Simulation summary

With r²SCAN, we obtain for AgCuIrO4 in Imma a mean local plus induced spin moment per Cu atom of 0.49 Bohr magnetons and a mean local plus induced spin moment per Ir atom of 1.42 Bohr magnetons.
Calculations on MnNiSi2 in P21 with r²SCAN yield a nearest-neighbour bond length d(Mn–Si) of 2.32 Å and a nearest-neighbour bond length d(Ni–Si) of 2.32 Å.
With r2SCAN+U+rVV10, we obtain for tetragonal Br6Fr2V in I4/mmm a N_V (300 K) of 2.2e+20 cm⁻³, a separation of the two highest valence bands in the VBM spin channel of 0.00 eV and an energy separation between the spin-up and spin-down valence-band maxima of 0.01 eV.
With r²SCAN, we obtain for Sr2Rh2Cd in Immm an absorption cross section per particle volume (C_abs/V) for a small sphere immersed in water, 400 to 700 nm of 18 μm²/μm³ and an absorption cross section per particle volume (C_abs/V) for a small sphere immersed in water, 700 to 1350 nm of 6.7 μm²/μm³.
Calculations on orthorhombic OsSc3Zn2 in Cmmm with r²SCAN yield a reflectivity at 450 nm of 49 %, a reflectivity at 550 nm of 51 %, a reflectivity at 633 nm of 46 % and a reflectivity at 650 nm of 44 %.
With r²SCAN, we obtain for AuCu3-type LaPd3 a reflectivity at 450 nm of 50 %, a reflectivity at 550 nm of 52 %, a reflectivity at 633 nm of 49 % and a reflectivity at 650 nm of 48 %.
Calculations on cubic BaCaHfO6Zr in F-43m with r²SCAN yield a 2p-projected electron count per O site in the occupied bands of 5.1 and an oxygen 2p band centre (filled states only, valence band top at zero) of -1.82 eV.
With r²SCAN, we obtain for orthorhombic CrFeRu2 in Amm2 a largest spin magnetic moment in an atom-centered sphere of 2.71 Bohr magnetons.